Formula & Symmetry & System & Theory & Calculated widest band gap in the vicinity of the Fermi level [eV] & Calculated energy of the lowest unoccupied state relative to the highest occupied state [eV] \\
\hline
ordered Sn$_{0.0625}$Ge$_{0.375}$Si$_{0.5625}$ & Pm & neutral Sn-on-Si antisite defect (site 2 of 9), 32-atom simulation cell & r2SCAN meta-GGA & 0.246 & 0.246 \\